## amorphous form of InGaZnO4, H atom (of a hydroxyl; nearest O at 0.969 and 2.14 Å; its O has Ga at 1.98 Å (which has 5 O), In at 2.20 Å (6 O), Zn at 2.30 Å (5 O)) at interstitial H (charge +1; as a hydroxyl; nearest metals Zn at 2.5 Å, Ga at 2.5 Å, In at 2.6 Å, Zn at 2.6 Å and In at 2.9 Å)
HSE06 on r2SCAN geometries results
remark: such values missed their lab check, which had only other elements; a learned potential made the glass; includes a lasting rearrangement of the glass
C_Q(²H): 0.290 MHz
electric field gradient asymmetry parameter: 0.03